DFT results

We ran AM05 on rhombohedral calcium digermanide [R-3m, rhombohedral] (constrained to the CaSi₂ lattice) and found that its density of electronic states g(E) within roughly 0.2 eV on either side of the Fermi level is 0.221 states/eV per atom and its Fermi velocity averaged over the Fermi surface is 4.515 10⁵ m/s.
We ran DFT-LDA on tetragonal SrCd₂Ga₂ [I4/mmm, tetragonal] and found that its density of electronic states g(E) within roughly 0.2 eV on either side of the Fermi level is 0.337 states/eV per atom.
When TaAs [P-6m2] is calculated with rev-vdW-DF2, the density of electronic states g(E) within roughly 0.2 eV on either side of the Fermi level is 0.145 states/eV per atom, the orientationally averaged unscreened plasma frequency is 1.805 eV, the bare c-axis plasma frequency ω_p,c is 2.241 eV, the bulk resistivity × MFP, directional mean is 65.22 10⁻¹⁶ Ω m², the basal-plane resistivity scaling figure of merit (ρ_0λ) is 80.42 10⁻¹⁶ Ω m² and the out-of-plane (c-axis) ρλ product is 47.32 10⁻¹⁶ Ω m².
We ran WC on tetragonal NbRuNiSi₂ [I-4m2, tetragonal] (constrained to the ZrRuNiSi₂ lattice) and found that its density of electronic states g(E) within roughly 0.2 eV on either side of the Fermi level is 0.569 states/eV per atom.
We ran r²SCAN on trigonal SrZn₂Sb₂ [P-3m1, trigonal] (constrained to the CaZn₂Sb₂ lattice) (remark: doubtful) and found that its density of electronic states g(E) within roughly 0.2 eV on either side of the Fermi level is 0.017 states/eV per atom.
We ran revPBE on cubic TiMo [Pm-3m, cubic] and found that its density of electronic states g(E) within roughly 0.2 eV on either side of the Fermi level is 1.691 states/eV per atom, its Fermi velocity averaged over the Fermi surface is 4.219 10⁵ m/s, its orientationally averaged unscreened plasma frequency is 8.637 eV and its bulk resistivity × MFP, directional mean is 3.646 10⁻¹⁶ Ω m².
When full-Heusler LiRhGa₂ is calculated with revTPSS, the density of electronic states g(E) within roughly 0.2 eV on either side of the Fermi level is 0.360 states/eV per atom and the Fermi velocity averaged over the Fermi surface is 8.595 10⁵ m/s.
We ran GGA-PBE on tetragonal NbMo₂ [I4/mmm, tetragonal] and found that its density of electronic states g(E) within roughly 0.2 eV on either side of the Fermi level is 0.504 states/eV per atom and its Fermi velocity averaged over the Fermi surface is 7.375 10⁵ m/s.
We ran revPBE on orthorhombic CaSn [Cmcm, orthorhombic] and found that its density of electronic states g(E) within roughly 0.2 eV on either side of the Fermi level is 0.496 states/eV per atom.
We ran DFT-LDA on tetragonal titanium trialuminide [P4/mmm, tetragonal] and found that its density of electronic states g(E) within roughly 0.2 eV on either side of the Fermi level is 0.771 states/eV per atom.
When hexagonal vanadium arsenide [P6₃/mmc, hexagonal] is calculated with r²SCAN, the density of electronic states g(E) within roughly 0.2 eV on either side of the Fermi level is 0.706 states/eV per atom and the Fermi velocity averaged over the Fermi surface is 2.055 10⁵ m/s.
When rhombohedral sodium titanium disulfide [R-3m, rhombohedral] is calculated with GGA-PBEsol, the density of electronic states g(E) within roughly 0.2 eV on either side of the Fermi level is 0.594 states/eV per atom, the Fermi velocity averaged over the Fermi surface is 3.237 10⁵ m/s, the orientationally averaged unscreened plasma frequency is 3.430 eV, the ω_p (basal plane) is 4.136 eV, the bare c-axis plasma frequency ω_p,c is 1.040 eV and the bulk resistivity × MFP, directional mean is 16.26 10⁻¹⁶ Ω m².